Re at the Bi position in GeBi2Te4 (R-3m) (1 in 8) was studied in r2SCAN+rVV10, where its lattice parameter a equals 4.325 Å, its lattice constant c equals 41.24 Å, its ⟨d_NN⟩ (dopant site, 6-fold coordination) equals 2.758 Å and its ΔV_atom/V_atom equals -2.191 %.
Within r2SCAN meta-GGA, Sc5Co4Pd (P4/mmm) is found to have a lattice parameter a of 3.101 Å, a lattice constant c of 16.08 Å, a D_calc of 6.089 g/cc, an average nearest-neighbor distance of 2.700 Å and a shortest interatomic distance d_min of 2.679 Å.
Within r2SCAN meta-GGA, Sn substituting for In in La4AuAg2In (R-3m) (1 in 4) is found to have a lattice parameter a of 5.432 Å, a lattice constant c of 26.52 Å, a ⟨d_NN⟩ (dopant site, 14-fold coordination) of 3.554 Å and a ΔV_atom/V_atom of -0.045 %.
Within r2SCAN meta-GGA, Na2ZnGe2S6 (Cc) is found to have a lattice parameter a of 7.306 Å, a unit cell dimension b of 12.39 Å and a lattice constant c of 11.54 Å.
Within r2SCAN meta-GGA, Ba3ScFe2O9 (P-3m1) is found to have a lattice parameter a of 5.633 Å and a lattice constant c of 6.903 Å.
Within HSE06 hybrid DFT, Au at the Sn position in SnAl4O7 (Pmn21) (1 in 4) is found to have a lattice parameter a of 12.90 Å, a unit cell dimension b of 5.182 Å, a lattice constant c of 5.028 Å, a ⟨d_NN⟩ (dopant site, 3-fold coordination) of 2.090 Å and a ΔV_atom/V_atom of 2.012 %.
Ta4AlSi (P4/mcc) was studied in r2SCAN meta-GGA, where its lattice parameter a equals 6.249 Å and its lattice constant c equals 5.087 Å.
Nb at the Ta position (site 4 of 4) in Ta4Cr2C3 (P3m1) (1 in 16) was studied in r2SCAN meta-GGA, where its lattice parameter a equals 3.044 Å, its lattice constant c equals 14.01 Å, its ⟨d_NN⟩ (dopant site, 3-fold coordination) equals 2.181 Å and its ΔV_atom/V_atom equals 0.083 %.